Calculated properties

Ba2HfS4 (I4/mmm, tetragonal)
functional: r²SCAN+rVV10
E_form: -2.26 eV per atom

NaLiMgSnSe4 (I-4, tetragonal)
functional: r²SCAN+rVV10
E_form: -1.07 eV per atom

BeAl2SiO6 (P-1, triclinic)
functional: r2SCAN
E_form: -3.12 eV per atom

NaLiGe (R-3m, rhombohedral)
functional: r²SCAN+rVV10
E_form: -0.26 eV per atom

CdGe11Se12 (Pmc2_1, orthorhombic)
functional: r²SCAN+rVV10
E_form: -0.26 eV per atom

Ba3La5Ga12 (P-6m2)
functional: r²SCAN+rVV10
E_form: -0.70 eV per atom

In8Ga23IrO48 (P1, triclinic)
functional: HSE06
E_form: -1.83 eV per atom

ScV2N (P4/nmm, tetragonal)
functional: r2SCAN
E_form: -1.06 eV per atom

Ta2FeOsAl2 (Cmcm, orthorhombic)
functional: r2SCAN
E_form: -0.41 eV per atom

CaLa4Si3O13 (P-3, trigonal)
functional: r²SCAN+rVV10
E_form: -3.62 eV per atom

diamminecadmium chloride (Cd(NH3)2Cl2) (C2/m, monoclinic)
functional: r²SCAN+rVV10
E_form: -0.74 eV per atom
experiment: Cd(NH3)2Cl2 (Cmmm): formation enthalpy -152 kcal/mol (298 K)

Mn3P (I-4)
functional: r2SCAN
E_form: -0.39 eV per atom

ScHfCN (P4/nmm, tetragonal)
functional: r2SCAN
E_form: -1.61 eV per atom

La2GaAlN4 (I-4)
functional: r2SCAN
E_form: -1.20 eV per atom

Nb3Cu2Pb2 (Cmmm, orthorhombic)
functional: r2SCAN
E_form: 0.10 eV per atom

laurite (ruthenium disulphide)
functional: rev-vdW-DF2
E_form: -0.66 eV per atom
experiment: formation enthalpy -49.2 kcal/mol (298 K)